Computed values

| Formula | Symmetry | System | Functional | Remark | Result |
|---|---|---|---|---|---|
| Ti2PdPt | Pmm2 | - | GGA-PBEsol | - | density 10.94 g/cm³; mean distance to the nearest neighbour 2.715 Å; lattice constant a 2.742 Å; lattice constant b 4.567 Å; lattice constant c 4.817 Å; mean distance from the Pt site to its 12 nearest neighbours 2.771 Å |
| InBN2 | P-4m2 | uniaxial strain ∥ [110]: +1.5% | GW (G0W0 from PBE) | - | calculated smallest direct gap 1.322 eV |
| Ba2SnTiO6 | Fm-3m | - | rigid-ion Morse (force field) | doubtful | energy relative to the Pmm2 structure -6.86 meV/atom |
| Ba2Cu3O4Cl2 | I4/mmm | - | LDA | - | density of states within about 0.4 eV of the Fermi level 0.286 states/eV per atom |
| ordered LuIn0.5Ga0.5O3 | P-6m2 | - | HSE06@PBE | - | calculated band gap 3.9 eV |
| ordered W0.5Mo0.5VO5 | - | two-dimensional structure | rev-vdW-DF2 | - | largest spin moment on one atom 0.902 μB |
| GaAlS3 | Cm | - | GGA-PBEsol | doubtful | hole mass (harmonic mean over directions) 0.874 m_e |
| PbGe4S5 | I4/mmm | - | PET-OMat-S (machine-learned potential) | - | volume 22 Å³/atom |